First-principles data

Task: estimate the r2SCAN meta-GGA result for BaSrB4C4 [I422].
Answer: D_calc 4.15 g/cm3, E_hull (compound itself excluded from the hull) 35 meV atom⁻¹ and E_coh per atom 6.21 eV per atom

Task: estimate the r2SCAN meta-GGA result for Ac3Os [R-3c].
Answer: D_calc 8.92 g/cm3, E_hull (compound itself excluded from the hull) 13 meV atom⁻¹, E_coh per atom 4.74 eV per atom and N(E_F) 0.53 per eV per atom

Task: estimate the r2SCAN meta-GGA result for RuRb₄F₆ [R-3c].
Answer: D_calc 4.44 g/cm3, E_hull (compound itself excluded from the hull) 105 meV atom⁻¹ and E_coh per atom 3.85 eV per atom

Q: What does r2SCAN meta-GGA give for CoFe₃Pa₂ [P6₃/mmc]?
A: The D_calc is 12.29 g/cm3, the E_hull (compound itself excluded from the hull) is 29 meV atom⁻¹, the E_coh per atom is 5.31 eV per atom and the N(E_F) is 1.08 per eV per atom.

Q: What does r²SCAN+rVV10 give for La4O4(O2)3 [C2/m] (no spin)?
A: The D_calc is 5.74 g/cm3 and the E_coh per atom is 5.91 eV per atom.

Task: estimate the r²SCAN+rVV10 result for Ga₄Sb₃As [I-42m].
Answer: D_calc 5.56 g/cm3, E_hull (compound itself excluded from the hull) 15 meV atom⁻¹ and E_coh per atom 3.20 eV per atom

Q: What does r2SCAN meta-GGA give for GaIn₄N₅ [Cmc2₁]?
A: The D_calc is 6.80 g/cm3, the E_hull (compound itself excluded from the hull) is 16 meV atom⁻¹ and the E_coh per atom is 3.83 eV per atom.

Task: estimate the vdW-DF-cx result for Zn₂Ca₄Te₃ [P-3m1].
Answer: D_calc 4.42 g/cm3, E_hull (compound itself excluded from the hull) 71 meV atom⁻¹ and N(E_F) 0.39 per eV per atom

Task: estimate the r2SCAN meta-GGA result for Zn₂Lu₃Ca₂N₅ [I4/mmm].
Answer: D_calc 7.87 g/cm3, E_hull (compound itself excluded from the hull) 90 meV atom⁻¹, E_coh per atom 4.98 eV per atom and N(E_F) 0.27 per eV per atom

Q: What does r2SCAN meta-GGA give for Rb4La2BiSbF16 [P1]?
A: The D_calc is 5.15 g/cm3, the E_hull (compound itself excluded from the hull) is 24 meV atom⁻¹ and the E_coh per atom is 4.60 eV per atom.

Task: estimate the r2SCAN meta-GGA result for Rh₂Zr₃Y₂ [C2/c].
Answer: D_calc 6.71 g/cm3, E_hull (compound itself excluded from the hull) 105 meV atom⁻¹, E_coh per atom 5.64 eV per atom and N(E_F) 1.00 per eV per atom

Task: estimate the r²SCAN+rVV10 result for Sc₂Sb [P4/nmm].
Answer: D_calc 5.09 g/cm3, E_hull (compound itself excluded from the hull) -31 meV atom⁻¹, E_coh per atom 4.66 eV per atom and N(E_F) 0.62 per eV per atom

Task: estimate the r2SCAN meta-GGA result for AlGa₂InMg₄Sr₂N₈ [P2/m].
Answer: D_calc 4.67 g/cm3, E_hull (compound itself excluded from the hull) 16 meV atom⁻¹ and E_coh per atom 4.23 eV per atom

Task: estimate the r²SCAN+U result for Cu₄GeO₄ [I-4m2].
Answer: D_calc 5.15 g/cm3 and E_hull (compound itself excluded from the hull) 98 meV atom⁻¹

Task: estimate the HSE06 hybrid DFT result for Al₇BN₈ [Cm].
Answer: D_calc 3.31 g/cm3 and E_hull (compound itself excluded from the hull) 136 meV atom⁻¹

Q: What does r2SCAN meta-GGA give for TaNb5Ga2 [P-4m2]?
A: The D_calc is 9.48 g/cm3, the E_hull (compound itself excluded from the hull) is 66 meV atom⁻¹, the E_coh per atom is 5.94 eV per atom and the N(E_F) is 1.49 per eV per atom.